First-principles data

* Rb2ScCl5 (P4/mmm): HSE06 hybrid DFT computed lowest direct band-gap energy E_dir 4.953 eV
* Al2C (P63/mmc): PET-OMAD-S (machine-learned potential) (remark: doubtful: it includes the strain energy of another functional's geometry) enthalpy of formation 0.02 eV atom⁻¹
* zinc-blende cadmium selenide: r2SCAN meta-GGA orientation-averaged phonon thermal conductivity at room temperature 8.847 W m-1 K-1, Tr(κ_L)/3 at room temperature with zero isotopic mass variance 9.152 W m-1 K-1 [expt.: CdSe (P63mc): thermal conductivity = 0.063 W/(cm K) (300 K)]
* Al4SiGe3P4 (Cm), -2% biaxial strain in the (001) plane: DFT (PBEsol) lowest q = 0 optical phonon frequency ν_opt (minus sign if imaginary) 58.99 1/cm